Simulation summary

compound	space group	case	method	remark	result
Ni2PtMn	No. 47	uniaxial strain ε = -0.5% along [001]	PET-OMat-S (machine-learned potential)	-	cell volume per atom 12.7 Å^3/atom
Sc2ZnSiO6	No. 87	P = 2 GPa	LDA	doubtful	hole effective mass mh* harmonically averaged over directions 1.210 m_e